Simulation summary

compound & symmetry & system & functional & remark & result \\
\hline
AlNY$_3$ & Cmcm, No. 63 & - & HSE06 & doubtful: it includes the strain energy of another functional's geometry & formation energy -0.93 eV/atom \\
Mo$_5$NbW$_6$ & Immm, No. 71 & neutral vacancy on the Mo sublattice (site 1 of 3), 24-site supercell & r²SCAN+SOC & - & density of states within about 0.4 eV of the Fermi level 0.498 states/eV per atom \\
radium difluoride(1 1 0) surface & Fm$\bar{3}$m, No. 225 & 4.5 Å thick film & r²SCAN+D4+SOC & - & electron affinity 0.72 eV \\
Mg6Pd5Sn & Immm & (001) surface, 13.3 Å film & PET-OMAD-S (machine-learned potential) & - & surface energy 1.14 J/m2 \\
monoclinic sodium hexafluoroscandate & - & Cd dopant on a Sc site, 1-in-4 replacement & r²SCAN+D3(BJ)-ATM & - & substitution energy 10.48 eV \\
InAl2P3 & Cc & (010) surface, 11.9 Å film & r²SCAN & - & electron affinity 4.07 eV \\
AgAu$_6$Mg & P$\bar{6}$m2, No. 187 & neutral H interstitial defect, 24-site supercell & PBEsol & - & density of states within about 0.4 eV of the Fermi level 0.301 states/eV per atom \\
Fe$_3$Pd$_2$ & P4/mmm, No. 123 & - & r²SCAN & - & formation energy -0.09 eV/atom \\